Relaxed structures from a DFT study of Si on Al's site at the perfect basal screw dislocation in AlN (P63mc)

They can include metastable forms and reference structures, such as a clean host or a free molecule. Learned potentials proposed many of the starting structures, and made any amorphous part.

The defect in the dipole's cell (Al287N288Si, charge +1), relaxed in r2SCAN:
576
Lattice="16.2484 -14.9327 1.5532 16.1962 14.9327 -1.5536 0 0 12.4276" pbc="T T T"
N 22.731 7.168 -0.657
Al 10.131 7.762 -0.594
Al 20.936 7.767 -0.48
N 20.941 9.664 -0.458
N 20.936 4.7 -0.375
Al 11.943 5.283 -0.383
N 11.929 7.182 -0.435
N 17.33 7.181 -0.367
Al 15.536 7.766 -0.358
N 15.536 9.664 -0.36
Al 11.935 10.237 -0.444
Al 17.333 10.251 -0.356
N 15.54 4.692 -0.279
Al 17.332 5.285 -0.293
N 17.324 12.149 -0.288
Al 15.534 12.73 -0.26
N 11.927 2.194 -0.162
Al 20.906 2.803 -0.229
N 17.319 2.199 -0.122
Al 15.53 2.793 -0.132
N 15.558 -0.294 0.118
Al 17.343 0.301 0.092
N 20.955 -0.305 0.171
Al 11.958 0.292 0.159
Al 22.715 0.315 0.232
N 3.772 2.199 0.181
Al 29.068 2.783 0.182
N 17.35 -2.783 0.288
Al 15.557 -2.191 0.265
N 25.409 2.174 0.321
N 11.963 -2.796 0.358
Al 20.955 -2.204 0.38
N 10.199 -0.305 0.352
Al 10.177 -2.19 0.503
Al 7.442 2.791 0.518
N 10.164 -5.271 0.624
Al 22.755 -4.675 0.626
N 22.75 -2.773 0.593
N 7.438 4.688 0.582
Al 25.45 5.266 0.602
N 26.386 -5.267 0.937
Al 6.539 -4.673 0.93
N 9.214 7.176 0.943
Al 23.646 7.763 0.871
N 6.524 -2.774 0.96
Al 23.658 2.784 1.036
N 23.666 4.676 0.97
Al 9.224 5.274 0.955
Al 26.399 -2.203 1.067
N 20.026 7.184 1.09
Al 12.838 7.764 1.126
N 12.84 9.661 1.115
Al 20.03 10.251 1.113
N 28.191 -2.791 1.197
Al 4.734 -2.2 1.172
N 26.426 -0.318 1.226
N 9.177 2.191 1.237
N 12.848 4.691 1.197
Al 20.025 5.291 1.178
N 14.633 7.18 1.195
Al 18.231 7.769 1.178
N 18.233 9.665 1.189
Al 14.636 10.244 1.197
Al 6.481 0.325 1.303
N 18.234 4.696 1.268
Al 14.64 5.281 1.259
N 14.635 12.142 1.277
Al 18.229 12.736 1.274
N 4.719 -0.303 1.373
N 31.761 -0.301 1.425
Al 28.165 0.29 1.41
N 14.627 2.198 1.439
N 20 2.197 1.365
Al 12.839 2.795 1.378
Al 18.217 2.797 1.408
Al 1.117 0.297 1.456
N 14.645 -12.749 1.659
Al 18.243 -12.136 1.696
N 12.873 -0.299 1.728
N 18.253 -0.295 1.67
Al 14.652 0.298 1.654
Al 20.034 0.307 1.678
N 28.149 2.182 1.707
N 18.254 -10.238 1.839
Al 14.664 -9.652 1.849
N 14.659 -2.786 1.835
Al 18.252 -2.194 1.833
Al 4.682 2.807 1.778
N 12.87 -10.265 1.904
Al 20.047 -9.64 1.928
N 14.654 -7.76 1.914
Al 18.251 -7.162 1.93
N 18.255 -5.267 1.92
Al 14.658 -4.68 1.916
N 20.045 -2.784 1.934
Al 12.866 -2.195 1.883
N 23.733 -0.296 1.942
Al 9.222 0.276 1.898
N 6.435 2.178 1.937
Al 26.371 2.794 1.889
N 20.046 -7.747 2.017
Al 12.863 -7.163 1.987
N 12.865 -5.275 1.999
Al 20.05 -4.681 1.994
N 9.238 -2.777 2.101
N 26.38 4.675 2.108
Al 6.504 5.272 2.125
N 9.245 -7.77 2.166
Al 23.667 -7.17 2.237
N 23.676 -5.265 2.204
Al 9.249 -4.676 2.193
Al 23.676 -2.193 2.162
N 22.731 7.168 2.449
N 7.457 -5.268 2.458
Al 25.468 -4.684 2.478
Al 7.456 -2.187 2.502
Al 22.729 5.27 2.535
Al 10.131 7.762 2.513
N 25.461 -2.781 2.571
N 10.156 4.688 2.555
Al 20.936 7.767 2.626
N 20.941 9.665 2.649
N 3.822 -2.785 2.725
N 7.501 -0.293 2.711
N 22.661 2.174 2.716
N 20.934 4.703 2.732
Al 11.943 5.283 2.723
N 11.929 7.182 2.672
N 17.33 7.181 2.74
Al 15.535 7.765 2.749
N 15.536 9.662 2.749
Al 11.934 10.239 2.663
Al 29.093 -2.208 2.786
Al 25.44 0.267 2.789
Al 10.152 2.8 2.779
N 15.54 4.692 2.828
Al 17.332 5.285 2.814
Al 17.332 10.251 2.751
N 17.325 12.149 2.82
Al 15.535 12.734 2.846
N 29.096 -0.307 2.925
N 11.927 2.194 2.945
Al 20.903 2.806 2.878
N 2.018 -0.297 2.985
Al 3.805 0.308 2.973
Al 30.876 0.293 3.007
N 17.319 2.199 2.985
Al 15.529 2.793 2.975
N 17.337 -12.739 3.222
Al 15.555 -12.142 3.238
N 15.559 -0.294 3.225
Al 17.344 0.301 3.198
N 20.944 -0.304 3.283
Al 11.958 0.292 3.266
Al 22.7 0.323 3.344
N 3.771 2.199 3.287
Al 29.063 2.792 3.284
N 15.56 -10.248 3.386
Al 17.354 -9.647 3.4
N 17.351 -2.782 3.395
Al 15.557 -2.192 3.372
N 25.402 2.178 3.427
N 20.954 -10.228 3.481
Al 11.968 -9.653 3.493
N 11.956 -7.761 3.545
N 17.35 -7.754 3.475
Al 15.557 -7.164 3.469
N 15.558 -5.271 3.469
Al 17.352 -4.678 3.465
N 11.962 -2.796 3.465
Al 20.952 -2.202 3.489
N 10.199 -0.306 3.459
Al 20.956 -7.166 3.588
N 20.962 -5.267 3.566
Al 11.96 -4.687 3.56
Al 10.177 -2.191 3.61
Al 7.442 2.791 3.625
Al 10.159 -7.17 3.705
N 10.164 -5.274 3.73
Al 22.754 -4.675 3.732
N 22.745 -2.774 3.702
N 7.438 4.688 3.689
Al 25.447 5.272 3.71
N 22.751 -7.76 3.765
N 26.386 -5.269 4.045
Al 6.538 -4.673 4.037
Al 23.645 7.764 3.978
N 6.523 -2.774 4.066
Al 23.66 2.789 4.138
N 23.664 4.682 4.077
Al 9.224 5.274 4.062
N 9.213 7.176 4.051
Al 26.399 -2.2 4.171
N 20.026 7.185 4.197
Al 12.838 7.764 4.233
N 12.84 9.661 4.223
Al 20.03 10.252 4.22
N 28.187 -2.797 4.312
Al 4.733 -2.2 4.279
N 26.427 -0.313 4.328
N 9.177 2.19 4.344
N 12.848 4.691 4.303
Al 20.024 5.292 4.285
N 14.633 7.18 4.303
Al 18.231 7.77 4.285
N 18.233 9.666 4.296
Al 14.636 10.246 4.302
Al 6.479 0.325 4.409
N 18.233 4.697 4.375
Al 14.64 5.281 4.366
N 14.633 12.144 4.384
Al 18.228 12.736 4.381
N 4.716 -0.302 4.479
N 31.774 -0.299 4.544
Al 28.183 0.284 4.511
N 14.627 2.198 4.546
N 19.998 2.199 4.473
Al 12.839 2.795 4.484
Al 18.215 2.798 4.515
Al 1.119 0.299 4.566
N 14.65 -12.742 4.771
Al 18.241 -12.136 4.802
N 12.873 -0.3 4.835
N 18.248 -0.295 4.778
Al 14.652 0.297 4.761
Al 20.028 0.309 4.787
N 28.151 2.183 4.82
N 18.253 -10.238 4.945
N 14.659 -2.787 4.942
Al 18.251 -2.194 4.941
Al 4.681 2.807 4.884
N 12.872 -10.251 5.018
Al 14.664 -9.651 4.957
Al 20.046 -9.641 5.034
N 14.656 -7.758 5.021
Al 18.251 -7.162 5.037
N 18.254 -5.267 5.027
Al 14.658 -4.681 5.023
N 20.043 -2.784 5.042
Al 12.866 -2.195 4.99
Al 9.222 0.276 5.005
N 6.434 2.178 5.044
Al 26.373 2.792 4.991
N 20.046 -7.747 5.124
Al 12.862 -7.166 5.093
N 12.865 -5.276 5.106
Al 20.049 -4.681 5.101
N 23.73 -0.296 5.051
N 9.238 -2.778 5.208
N 26.379 4.676 5.216
Al 6.503 5.272 5.231
N 9.243 -7.764 5.275
Al 23.667 -7.169 5.343
N 23.676 -5.264 5.311
Al 9.249 -4.677 5.299
Al 23.674 -2.192 5.268
N 7.456 -5.267 5.565
Al 25.468 -4.682 5.583
Al 7.456 -2.188 5.608
Al 22.728 5.272 5.642
N 22.73 7.17 5.557
Al 10.131 7.764 5.62
N 25.46 -2.777 5.681
N 10.155 4.687 5.662
Al 20.936 7.768 5.733
N 3.821 -2.784 5.833
N 7.5 -0.293 5.817
N 22.659 2.175 5.821
N 20.933 4.704 5.839
Al 11.942 5.283 5.83
N 11.928 7.181 5.778
N 17.33 7.182 5.847
N 20.941 9.665 5.756
Al 11.935 10.24 5.769
Al 29.092 -2.204 5.894
Al 25.44 0.269 5.884
Al 10.152 2.799 5.885
N 15.54 4.691 5.935
Al 17.331 5.286 5.921
Al 15.535 7.767 5.856
N 15.536 9.666 5.857
Al 17.332 10.252 5.858
N 17.322 12.151 5.928
Al 20.902 2.808 5.984
Al 15.532 12.735 5.951
N 2.018 -0.297 6.097
N 29.094 -0.304 6.066
Al 3.805 0.309 6.082
Al 30.875 0.297 6.115
N 11.927 2.194 6.052
N 17.318 2.199 6.093
Al 15.529 2.793 6.082
N 17.34 -12.737 6.331
Al 15.556 -12.14 6.343
N 15.557 -0.295 6.332
Al 17.342 0.301 6.306
N 20.943 -0.303 6.391
Al 11.958 0.292 6.373
Al 22.698 0.325 6.448
N 3.772 2.199 6.395
Al 29.064 2.794 6.382
N 15.561 -10.246 6.494
Al 17.354 -9.647 6.507
N 17.35 -2.782 6.502
Al 15.557 -2.192 6.479
N 25.401 2.177 6.535
N 20.954 -10.227 6.588
Al 11.968 -9.65 6.601
N 17.351 -7.753 6.582
Al 15.557 -7.163 6.576
N 15.558 -5.27 6.577
Al 17.352 -4.678 6.572
N 11.963 -2.797 6.572
Al 20.951 -2.201 6.596
N 10.199 -0.306 6.566
N 11.955 -7.758 6.654
Al 20.956 -7.165 6.695
N 20.962 -5.266 6.673
Al 11.96 -4.688 6.667
Al 10.177 -2.192 6.716
Al 7.442 2.791 6.732
Al 10.159 -7.168 6.813
N 10.163 -5.272 6.837
Al 22.754 -4.674 6.839
N 22.744 -2.773 6.811
N 7.438 4.688 6.796
Al 25.447 5.273 6.815
N 22.751 -7.759 6.872
Al 6.538 -4.673 7.144
Al 23.645 7.765 7.085
N 26.386 -5.264 7.154
N 6.524 -2.774 7.173
Al 23.659 2.79 7.24
N 23.664 4.682 7.184
Al 9.224 5.273 7.168
N 9.213 7.176 7.156
Al 26.396 -2.197 7.275
N 20.027 7.185 7.304
Al 12.839 7.761 7.338
N 12.842 9.658 7.327
Al 20.031 10.251 7.327
N 28.187 -2.789 7.426
Al 4.734 -2.2 7.385
N 26.423 -0.31 7.444
N 12.848 4.692 7.41
Al 20.024 5.293 7.393
N 14.634 7.179 7.41
Al 18.232 7.77 7.392
N 18.234 9.666 7.402
Al 14.634 10.248 7.409
Al 6.481 0.325 7.516
N 9.177 2.19 7.451
N 18.234 4.697 7.482
Al 14.641 5.281 7.473
N 14.623 12.157 7.492
Al 18.23 12.736 7.488
N 4.718 -0.302 7.586
Al 28.166 0.3 7.616
N 19.999 2.2 7.581
Al 12.839 2.795 7.591
Al 18.216 2.798 7.622
N 31.759 -0.296 7.662
Al 1.117 0.298 7.676
N 14.627 2.198 7.653
N 14.652 -12.739 7.879
Al 18.242 -12.136 7.909
N 12.873 -0.3 7.942
N 18.249 -0.295 7.886
Al 14.651 0.298 7.868
Al 20.028 0.31 7.895
N 28.151 2.185 7.924
N 14.658 -2.787 8.049
Al 18.25 -2.194 8.048
Al 4.682 2.807 7.991
N 12.872 -10.25 8.129
N 18.253 -10.238 8.054
Al 14.664 -9.65 8.063
Al 20.046 -9.64 8.141
N 14.656 -7.758 8.129
Al 18.251 -7.162 8.144
N 18.254 -5.267 8.134
Al 14.657 -4.682 8.13
N 20.043 -2.784 8.15
Al 12.866 -2.195 8.097
Al 9.222 0.276 8.112
Al 26.371 2.793 8.092
N 20.046 -7.747 8.231
Al 12.862 -7.168 8.201
N 12.864 -5.277 8.214
Al 20.049 -4.681 8.208
N 23.734 -0.297 8.162
N 6.435 2.178 8.151
N 9.239 -2.778 8.315
N 26.377 4.672 8.322
Al 6.504 5.272 8.338
N 9.244 -7.764 8.384
N 23.677 -5.261 8.418
Al 9.25 -4.677 8.407
Al 23.672 -2.191 8.375
Al 23.667 -7.168 8.45
N 7.457 -5.267 8.672
Al 25.468 -4.68 8.691
Al 7.456 -2.188 8.715
Al 22.731 5.271 8.749
N 22.732 7.169 8.665
Al 10.129 7.76 8.726
N 25.464 -2.766 8.794
N 10.156 4.688 8.769
Al 20.937 7.767 8.841
N 3.823 -2.785 8.939
N 7.501 -0.293 8.924
N 22.663 2.176 8.929
N 20.935 4.704 8.946
Al 11.943 5.284 8.937
N 11.929 7.183 8.886
N 20.941 9.665 8.863
Al 11.934 10.22 8.874
Al 29.082 -2.217 9.008
Al 25.438 0.276 8.988
Al 10.152 2.8 8.992
N 15.54 4.692 9.042
Al 17.332 5.286 9.028
N 17.329 7.183 8.954
Al 15.535 7.767 8.962
N 15.535 9.668 8.961
Al 17.334 10.251 8.965
N 17.325 12.149 9.034
Al 20.904 2.808 9.091
Al 15.538 12.733 9.059
N 2.022 -0.297 9.201
Al 3.808 0.309 9.187
Al 30.886 0.304 9.237
N 11.927 2.195 9.159
N 17.318 2.2 9.2
Al 15.529 2.793 9.189
N 29.045 -0.262 9.253
N 17.34 -12.738 9.439
Al 15.559 -12.139 9.446
N 15.558 -0.294 9.44
Al 17.342 0.302 9.414
N 20.947 -0.303 9.498
Al 11.958 0.292 9.48
N 3.772 2.199 9.502
Al 29.072 2.781 9.474
N 15.56 -10.246 9.603
Al 17.354 -9.646 9.614
N 17.35 -2.782 9.609
Al 15.557 -2.192 9.586
Al 22.7 0.328 9.552
N 25.408 2.162 9.644
N 20.954 -10.227 9.695
Al 11.967 -9.655 9.709
N 17.35 -7.753 9.69
Al 15.556 -7.165 9.683
N 15.558 -5.272 9.685
Al 17.352 -4.678 9.679
N 11.962 -2.796 9.679
Al 20.951 -2.202 9.703
N 10.199 -0.306 9.673
N 11.956 -7.763 9.764
Al 20.956 -7.165 9.801
N 20.962 -5.266 9.779
Al 11.96 -4.686 9.773
Al 10.177 -2.191 9.823
Al 7.442 2.791 9.839
Al 10.159 -7.17 9.921
N 10.164 -5.274 9.945
Al 22.754 -4.674 9.947
N 22.746 -2.771 9.918
N 7.438 4.688 9.902
Al 25.452 5.268 9.923
N 22.751 -7.758 9.978
Al 23.646 7.763 10.193
N 26.384 -5.27 10.258
Al 6.539 -4.673 10.251
N 6.524 -2.774 10.281
N 23.669 4.678 10.293
Al 9.224 5.274 10.276
N 9.213 7.176 10.264
Al 26.411 -2.215 10.385
Al 23.657 2.786 10.355
N 20.027 7.184 10.411
Al 12.839 7.761 10.448
N 12.842 9.659 10.436
Al 20.031 10.251 10.434
N 28.184 -2.815 10.52
Al 4.735 -2.2 10.492
N 12.848 4.692 10.517
Al 20.025 5.291 10.5
N 14.634 7.18 10.516
Al 18.232 7.769 10.499
N 18.234 9.666 10.51
Al 14.636 10.245 10.517
N 26.532 -0.283 10.572
Al 6.481 0.325 10.623
N 9.177 2.191 10.558
N 18.234 4.697 10.589
Al 14.641 5.281 10.58
N 14.627 12.151 10.595
Al 18.231 12.736 10.595
N 4.718 -0.302 10.693
Si 28.182 0.288 10.731
N 20 2.199 10.687
Al 12.839 2.795 10.698
Al 18.217 2.798 10.729
N 31.779 -0.3 10.758
Al 1.128 0.299 10.781
N 14.627 2.199 10.76
N 14.654 -12.741 10.986
Al 18.243 -12.135 11.016
N 12.873 -0.299 11.049
N 18.251 -0.295 10.993
Al 14.652 0.298 10.975
Al 20.03 0.309 11.001
N 28.153 2.072 11.007
Al 4.682 2.807 11.098
N 12.866 -10.272 11.243
N 18.254 -10.238 11.16
Al 14.662 -9.655 11.172
Al 20.047 -9.64 11.248
N 14.653 -7.763 11.236
N 18.254 -5.267 11.241
Al 14.658 -4.68 11.237
N 14.658 -2.786 11.156
Al 12.866 -2.194 11.204
Al 18.251 -2.194 11.155
Al 9.222 0.276 11.219
Al 26.361 2.775 11.201
N 20.046 -7.747 11.338
Al 12.862 -7.163 11.307
Al 18.251 -7.162 11.251
N 12.865 -5.275 11.32
Al 20.049 -4.681 11.315
N 20.043 -2.785 11.256
N 23.778 -0.297 11.258
N 6.435 2.178 11.258
N 9.239 -2.777 11.422
N 26.393 4.652 11.423
Al 6.504 5.272 11.445
N 9.246 -7.769 11.492
N 23.678 -5.262 11.525
Al 9.25 -4.676 11.513
Al 23.683 -2.197 11.479
Al 23.667 -7.169 11.557
N 7.457 -5.268 11.779
Al 25.47 -4.684 11.797
Al 7.456 -2.187 11.822
N 25.47 -2.772 11.887
N 10.156 4.687 11.876
Al 22.73 5.27 11.857
N 3.823 -2.785 12.046
N 7.501 -0.293 12.031
N 22.666 2.166 12.034
Al 29.083 -2.233 12.089
Al 25.45 0.277 12.133
Al 10.152 2.8 12.099
N 29.042 -0.288 12.167
N 2.024 -0.298 12.308
Al 3.809 0.309 12.295
Al 30.881 0.295 12.314
N 17.341 -12.738 12.545
Al 15.561 -12.138 12.557
N 15.562 -10.248 12.709
Al 17.356 -9.646 12.721
N 20.954 -10.227 12.802
Al 11.969 -9.643 12.814
N 17.35 -7.753 12.796
Al 15.556 -7.165 12.789
N 15.558 -5.272 12.791
Al 17.352 -4.678 12.786
N 11.955 -7.758 12.868
Al 20.956 -7.165 12.908
N 20.963 -5.266 12.886
Al 11.96 -4.685 12.881
Al 10.158 -7.165 13.028
N 22.751 -7.759 13.085
